We ran SevenNet-0 (machine-learned potential) on TlSiO3 (P-31m) and found that its elastic stiffness constant C44 is 14.42 GPa, its Poisson's ratio from the Hill-averaged bulk and shear moduli is 0.354, its longitudinal acoustic velocity (polycrystalline average) is 4.071 km s⁻¹, its isotropic aggregate VS is 1.936 km s⁻¹ and its elastic-constant Debye temperature TD is 261.1 K.